amorphous gallium-zinc oxide (5:1 Ga:Zn), O atom (neighbours Ga at 1.83 Å (which has 4 O), Ga at 1.93 Å (5 O), Ga at 1.94 Å (5 O)), non-defective cell, melt-quench realization 8, spectrum broadened by 1 eV, photon energies calibrated using the experimental ZnO peak; r2SCAN with a full core hole (remark: such values missed their lab check; a learned potential made the glass); onset energy of the oxygen K-edge NEXAFS spectrum at the 0.25 Mb level: 532.73 eV; centroid energy of the O K-edge absorption spectrum between 528 and 548 eV: 539.25 eV; O K-edge XAS peak position (1st of 2 peaks): 534.5 eV; hν at the 2nd of 2 O K-edge absorption maxima: 540.9 eV
near-interface V_O in an Al₂O₃/SiO₂/Si(001) heterostructure, 0.0 Å from the lower Si(001) interface (interface 4) into the amorphous SiO₂, bonded to 2 Si atoms; HISS (remark: one site in one model; shallow levels aren't counted); thermodynamically stable charge state across the entire band gap of Si: 0.00 e
amorphous indium-zinc oxide (5:1 In:Zn), O atom (bonded to 4 In; 2.10 Å from the defect) at an O vacancy (charge +2; the missing O was bonded to 4 In; nearest metals In at 2.3 Å, In at 2.7 Å, In at 2.7 Å, In at 2.8 Å and In at 3.4 Å); r2SCAN meta-GGA (remark: not checked against measurements; a learned potential made the glass; without the cell's charged background, about 0.2 eV higher per unit of positive charge; with the core hole its sign may differ); O 1s binding energy shift without final-state effects, relative to the O average in the defect-free film: 0.77 eV; ΔE_B(O 1s, initial state) with respect to the same site in the defect-free cell: 0.48 eV
dissociation of adsorbed RuO into adsorbed Ru and adsorbed O on Al/Ru-terminated RuAl(110); RPBE//rev-vdW-DF2; intrinsic activation energy of the surface step, from the adsorbed reactant: 0.54 eV
amorphous 10:1:1 indium-gallium-zinc oxide, O atom (bonded to 4 In; 2.78 Å from the defect) at interstitial H (charge +1; as a hydroxyl; nearest metals Zn at 2.5 Å, In at 2.7 Å, In at 2.8 Å, In at 2.8 Å and In at 3.4 Å); r2SCAN meta-GGA (remark: not checked against measurements; a learned potential made the glass; without the cell's charged background, about 0.2 eV higher per unit of positive charge; with the core hole its sign may differ); O 1s binding energy shift without final-state effects, relative to the O average in the defect-free film: 0.19 eV; ΔE_B(O 1s, initial state) with respect to the same site in the defect-free cell: 0.10 eV
gas-phase abstraction Cu(P(CH3)3)(acac) + NH2 → Cu(P(CH2)(CH3)2)(acac) + NH3, acac: acetylacetonate; transition-state theory with Eckart tunneling on ωB97M-V//ωB97X-D3(BJ) (remark: not checked against measurements; overstated, as the saddle lies below the reactants); base-10 logarithm of the limiting high-pressure rate constant k_∞ in cm³ molecule⁻¹ s⁻¹ at 100 °C: -12.7; base-10 logarithm of the limiting high-pressure rate constant k_∞ in cm³ molecule⁻¹ s⁻¹ at 200 °C: -13.1; base-10 logarithm of the limiting high-pressure rate constant k_∞ in cm³ molecule⁻¹ s⁻¹ at 300 °C: -13.3; base-10 logarithm of the limiting high-pressure rate constant k_∞ in cm³ molecule⁻¹ s⁻¹ at 400 °C: -13.4
4H-SiC (P6₃mc, hexagonal), Mo substituting for Si (Mo_Si), 4H polytype, quasi-cubic silicon site, +1 charge state, spin-1/2, approximately Cs symmetry; DD-PBE0 on HSE06 geometries; net unpaired spin on all carbon atoms combined: 0.10 electrons; net unpaired spin on all molybdenum atoms combined: 0.76 electrons; net unpaired spin on all silicon atoms combined: 0.14 electrons
zinc-blende Ge₀.₅Si₀.₅, S substituting for Ge (S_Ge), ordered approximant, zero net defect charge; r2SCAN meta-GGA (remark: rough, as its electronic state depends on the k-points; rough, as a distortion around the defect is nearly unstable; sensitive to a small gap between the defect's levels); smallest eigenvalue of the on-site force-constant matrix of S: 2.8 eV/Å²; on-site force constant of S along the intermediate principal axis: 2.8 eV/Å²; largest eigenvalue of the on-site force-constant matrix of S: 5.8 eV/Å²